First-principles data

At the r²SCAN level, orthorhombic RhLaGe2 [Cmcm, No. 63] shows an absorption cross section per unit volume of a small sphere in water from 400 to 700 nm of 19 μm²/μm³ and an absorption cross section per unit volume of a small sphere in water from 700 to 1350 nm of 7.6 μm²/μm³.
According to r²SCAN, Nb6RuPd [I4/mmm] has an absorption cross section per unit volume of a small sphere in water from 400 to 700 nm of 11 μm²/μm³ and an absorption cross section per unit volume of a small sphere in water from 700 to 1350 nm of 2.6 μm²/μm³.
At the r²SCAN level, NbFeCo [Imma] shows an absorption cross section per unit volume of a small sphere in water from 400 to 700 nm of 10 μm²/μm³ and an absorption cross section per unit volume of a small sphere in water from 700 to 1350 nm of 3.9 μm²/μm³.
According to r²SCAN, tetragonal Mn7GeN2 [P4/mmm, No. 123] has an absorption cross section per unit volume of a small sphere in water from 400 to 700 nm of 17 μm²/μm³ and an absorption cross section per unit volume of a small sphere in water from 700 to 1350 nm of 6.6 μm²/μm³.
According to r²SCAN, orthorhombic Sn4Pd2LaBa [Amm2, No. 38] has an absorption cross section per unit volume of a small sphere in water from 400 to 700 nm of 19 μm²/μm³ and an absorption cross section per unit volume of a small sphere in water from 700 to 1350 nm of 8.2 μm²/μm³.
According to r²SCAN, cubic Zn23Zr6As [Fm-3m, No. 225] has an absorption cross section per unit volume of a small sphere in water from 400 to 700 nm of 12 μm²/μm³ and an absorption cross section per unit volume of a small sphere in water from 700 to 1350 nm of 4.7 μm²/μm³.
At the r²SCAN level, monoclinic Ga2La4Si5 [P2/m, No. 10] shows an absorption cross section per unit volume of a small sphere in water from 400 to 700 nm of 15 μm²/μm³ and an absorption cross section per unit volume of a small sphere in water from 700 to 1350 nm of 4.8 μm²/μm³.
According to r²SCAN, Mg3Zn9Ga2 [Immm] has an absorption cross section per unit volume of a small sphere in water from 400 to 700 nm of 6.7 μm²/μm³ and an absorption cross section per unit volume of a small sphere in water from 700 to 1350 nm of 1.9 μm²/μm³.
At the r²SCAN level, monoclinic W3Nb2B2 [C2/m, No. 12] shows an absorption cross section per unit volume of a small sphere in water from 400 to 700 nm of 11 μm²/μm³ and an absorption cross section per unit volume of a small sphere in water from 700 to 1350 nm of 3.8 μm²/μm³.
According to r²SCAN, tetragonal Ga2Pt4MgSc [P4/mmm, No. 123] has an absorption cross section per unit volume of a small sphere in water from 400 to 700 nm of 20 μm²/μm³ and an absorption cross section per unit volume of a small sphere in water from 700 to 1350 nm of 4.2 μm²/μm³.
According to r²SCAN, CaZnGa [P63/mmc] has an absorption cross section per unit volume of a small sphere in water from 400 to 700 nm of 27 μm²/μm³ and an absorption cross section per unit volume of a small sphere in water from 700 to 1350 nm of 3.7 μm²/μm³.
According to r²SCAN+rVV10, monoclinic Sn2La6AsSe3 [C2/m, No. 12] has an absorption cross section per unit volume of a small sphere in water from 400 to 700 nm of 15 μm²/μm³ and an absorption cross section per unit volume of a small sphere in water from 700 to 1350 nm of 8.1 μm²/μm³.
At the r²SCAN level, Sc5Sb [Cmmm] shows an absorption cross section per unit volume of a small sphere in water from 400 to 700 nm of 20 μm²/μm³ and an absorption cross section per unit volume of a small sphere in water from 700 to 1350 nm of 7.5 μm²/μm³.
According to r²SCAN, tetragonal AgPdLa6 [I4/mmm, No. 139] has an absorption cross section per unit volume of a small sphere in water from 400 to 700 nm of 19 μm²/μm³ and an absorption cross section per unit volume of a small sphere in water from 700 to 1350 nm of 4.3 μm²/μm³.
According to r²SCAN, CaMgZn [P4/nmm] has an absorption cross section per unit volume of a small sphere in water from 400 to 700 nm of 30 μm²/μm³ and an absorption cross section per unit volume of a small sphere in water from 700 to 1350 nm of 3.5 μm²/μm³.
At the r²SCAN+rVV10 level, tetragonal Y10C3Bi4 [I4/mmm, No. 139] shows an absorption cross section per unit volume of a small sphere in water from 400 to 700 nm of 15 μm²/μm³ and an absorption cross section per unit volume of a small sphere in water from 700 to 1350 nm of 11 μm²/μm³.
According to r²SCAN, tetragonal GaPt2SrSi [P4/nmm, No. 129] has an absorption cross section per unit volume of a small sphere in water from 400 to 700 nm of 30 μm²/μm³ and an absorption cross section per unit volume of a small sphere in water from 700 to 1350 nm of 5.3 μm²/μm³.
According to r²SCAN, hexagonal AuNb4C2Se [P-6m2, No. 187] has an absorption cross section per unit volume of a small sphere in water from 400 to 700 nm of 14 μm²/μm³ and an absorption cross section per unit volume of a small sphere in water from 700 to 1350 nm of 4.3 μm²/μm³.
According to r²SCAN, rhombohedral Hf2C [R-3m, No. 166] has an absorption cross section per unit volume of a small sphere in water from 400 to 700 nm of 20 μm²/μm³ and an absorption cross section per unit volume of a small sphere in water from 700 to 1350 nm of 6.9 μm²/μm³.
According to r²SCAN, Sc3Ni20P6 [Fm-3m] has an absorption cross section per unit volume of a small sphere in water from 400 to 700 nm of 15 μm²/μm³ and an absorption cross section per unit volume of a small sphere in water from 700 to 1350 nm of 4.9 μm²/μm³.
At the r²SCAN level, HoMo6S8 [R-3] shows an absorption cross section per unit volume of a small sphere in water from 400 to 700 nm of 8.0 μm²/μm³ and an absorption cross section per unit volume of a small sphere in water from 700 to 1350 nm of 1.1 μm²/μm³.
According to r²SCAN, TiNi3-type Pd3Th has an absorption cross section per unit volume of a small sphere in water from 400 to 700 nm of 7.8 μm²/μm³ and an absorption cross section per unit volume of a small sphere in water from 700 to 1350 nm of 3.5 μm²/μm³.
According to r²SCAN, orthorhombic Ag2RhY3 [Cmmm, No. 65] has an absorption cross section per unit volume of a small sphere in water from 400 to 700 nm of 29 μm²/μm³ and an absorption cross section per unit volume of a small sphere in water from 700 to 1350 nm of 8.1 μm²/μm³.
At the r²SCAN level, hexagonal SnRhYb [P-62m, No. 189] shows an absorption cross section per unit volume of a small sphere in water from 400 to 700 nm of 20 μm²/μm³ and an absorption cross section per unit volume of a small sphere in water from 700 to 1350 nm of 5.1 μm²/μm³.
At the r²SCAN level, orthorhombic In2MgSc [Cmcm, No. 63] shows an absorption cross section per unit volume of a small sphere in water from 400 to 700 nm of 13 μm²/μm³ and an absorption cross section per unit volume of a small sphere in water from 700 to 1350 nm of 4.0 μm²/μm³.
At the r²SCAN level, hexagonal ZnY4N2S [P-6m2, No. 187] shows an absorption cross section per unit volume of a small sphere in water from 400 to 700 nm of 22 μm²/μm³ and an absorption cross section per unit volume of a small sphere in water from 700 to 1350 nm of 11 μm²/μm³.
At the r²SCAN level, orthorhombic Al5AgY6 [Cmmm, No. 65] shows an absorption cross section per unit volume of a small sphere in water from 400 to 700 nm of 14 μm²/μm³ and an absorption cross section per unit volume of a small sphere in water from 700 to 1350 nm of 3.2 μm²/μm³.
At the r²SCAN level, hexagonal Al3CuPd2Y3 [P-62m, No. 189] shows an absorption cross section per unit volume of a small sphere in water from 400 to 700 nm of 17 μm²/μm³ and an absorption cross section per unit volume of a small sphere in water from 700 to 1350 nm of 5.7 μm²/μm³.
According to r²SCAN, orthorhombic InZn5Ag6 [Cmmm, No. 65] has an absorption cross section per unit volume of a small sphere in water from 400 to 700 nm of 15 μm²/μm³ and an absorption cross section per unit volume of a small sphere in water from 700 to 1350 nm of 2.6 μm²/μm³.
At the r²SCAN level, cubic CuSbSe [P2_13, No. 198] shows an absorption cross section per unit volume of a small sphere in water from 400 to 700 nm of 15 μm²/μm³ and an absorption cross section per unit volume of a small sphere in water from 700 to 1350 nm of 4.9 μm²/μm³.
According to r²SCAN, orthorhombic MnGdB4 [Pbam, No. 55] has an absorption cross section per unit volume of a small sphere in water from 400 to 700 nm of 13 μm²/μm³ and an absorption cross section per unit volume of a small sphere in water from 700 to 1350 nm of 5.1 μm²/μm³.
According to r²SCAN+rVV10, orthorhombic Ni2TaTeSe [Pnma, No. 62] has an absorption cross section per unit volume of a small sphere in water from 400 to 700 nm of 13 μm²/μm³ and an absorption cross section per unit volume of a small sphere in water from 700 to 1350 nm of 3.6 μm²/μm³.